Computed values

Within DFT (r2SCAN), Sc3Zr5N8 (space group R-3m) is found to have a plasma energy of 6.6 eV, a root mean square Fermi speed of 0.85 ×10⁶ m/s, a coupling weighted logarithmic mean phonon energy of 36 meV, a coupling weighted root mean square phonon energy of 43 meV, a lambda times mean square phonon energy of 1100 meV² and a phonon energy below which half of lambda lies of 34 meV.
Within DFT (r2SCAN), Ca₄In₂N (space group I4₁/amd) is found to have a plasma energy (a) of 3.0 eV and a plasma energy (c) of 1.5 eV.
HfZr₂C₃ (space group P3̄m1) was studied in PBEsol+SOC, where its plasma energy equals 3.2 eV, its root mean square Fermi speed equals 0.63 ×10⁶ m/s, its states of both spins at Fermi level equals 0.12 per eV per atom, its electron phonon coupling lambda equals 0.16, its transport electron phonon coupling equals 0.18 and its phonon energy below which half of the transport coupling lies equals 58 meV.
Within DFT (PBEsol), ω-phase FeCu₂Al₇ is found to have a plasma energy (a) of 3.3 eV and a plasma energy (c) of 2.8 eV.
Within DFT (r2SCAN), Nb₃N₂ (space group R3̄c) is found to have a plasma energy (a) of 3.8 eV and a plasma energy (c) of 4.1 eV.
Zr₃As (space group P4₂/n) was studied in DFT (PBEsol), where its plasma energy equals 1.6 eV, its root mean square Fermi speed equals 0.15 ×10⁶ m/s, its states of both spins at Fermi level equals 0.91 per eV per atom, its electron phonon coupling lambda equals 0.48, its transport electron phonon coupling equals 0.48 and its phonon energy below which half of the transport coupling lies equals 16 meV.
Within PBEsol+SOC, Hf₂Ga (space group I4/mcm) is found to have a plasma energy of 4.1 eV, a root mean square Fermi speed of 0.38 ×10⁶ m/s, a states of both spins at Fermi level of 0.85 per eV per atom, an electron phonon coupling lambda of 0.50, a transport electron phonon coupling of 0.53 and a phonon energy below which half of the transport coupling lies of 12 meV.
Sc₄PdPt₂Zn (space group R3̄m) was studied in DFT (r2SCAN), where its plasma energy equals 4.8 eV, its root mean square Fermi speed equals 0.52 ×10⁶ m/s, its states of both spins at Fermi level equals 0.59 per eV per atom, its electron phonon coupling lambda equals 0.55, its transport electron phonon coupling equals 0.56 and its phonon energy below which half of the transport coupling lies equals 6.7 meV.
Mg₁₇Al₁₂ (space group I4̄3m) was studied in DFT (r2SCAN), where its plasma energy equals 4.6 eV, its root mean square Fermi speed equals 0.70 ×10⁶ m/s, its states of both spins at Fermi level equals 0.33 per eV per atom, its electron phonon coupling lambda equals 0.30, its transport electron phonon coupling equals 0.29 and its phonon energy below which half of the transport coupling lies equals 24 meV.
Within PBEsol+SOC, CrB-type HfAl is found to have a plasma energy of 4.6 eV, a root mean square Fermi speed of 0.52 ×10⁶ m/s, a states of both spins at Fermi level of 0.55 per eV per atom, an electron phonon coupling lambda of 0.44, a transport electron phonon coupling of 0.53 and a phonon energy below which half of the transport coupling lies of 12 meV.
Hf2Nb2Zn (space group I4/mmm) was studied in PBEsol+SOC, where its plasma energy equals 5.1 eV, its root mean square Fermi speed equals 0.40 ×10⁶ m/s, its states of both spins at Fermi level equals 1.12 per eV per atom, its electron phonon coupling lambda equals 0.81, its transport electron phonon coupling equals 0.79 and its phonon energy below which half of the transport coupling lies equals 15 meV.
Within DFT (r2SCAN), MgNb₂B₆ (space group P6/mmm) is found to have a plasma energy of 4.5 eV, a root mean square Fermi speed of 0.64 ×10⁶ m/s, a states of both spins at Fermi level of 0.17 per eV per atom, an electron phonon coupling lambda of 0.31, a transport electron phonon coupling of 0.31 and a phonon energy below which half of the transport coupling lies of 29 meV.